Calculated properties

compound & case & theory & remark & result \\
\hline
atomic O adsorbed on Ru(0001) precovered with 1.9 Me-amd per nm² & 1.59 nm² cell, Me-amd: N,N'-dimethylacetamidinate & rev-vdW-DF2 & this method missed its lab check on clean surfaces; the clean surface's cell may differ in width & change in adsorption energy from the clean surface (positive if weaker) 0.01 eV \\
amorphous In-Ga-Zn oxide (In:Ga:Zn = 1:1:4) & Zn atom (bonded to 4 O; 3.57 Å from the defect) at an O vacancy holding one H (charge +1; as H on metal; the missing O was bonded to 1 In and 2 Zn; nearest metals Zn at 1.7 Å, Zn at 1.7 Å, Zn at 2.8 Å, In at 3.0 Å and In at 3.3 Å) & LAK on r2SCAN geometries & such values missed their lab check; a learned potential made the glass; includes a lasting rearrangement of the glass & quadrupole coupling C_Q of ⁶⁷Zn 26.3 MHz \\